{"formula": "hydroxylated β-Ga2O3(010) surface (5.8 terminal OH nm⁻², 5.8 bridging OH nm⁻²) after substitution of F for 5.8 OH nm⁻²", "case": "1.37 nm² slab cell", "xc": "r²SCAN+rVV10", "remark": "from a provisional projection", "mean F-Ga ICOHP for added F bonded to 1 Ga [eV]": -6.67, "ICOBI bond index of the F–Ga bonds, averaged over added F with Ga coordination number 1": 0.60}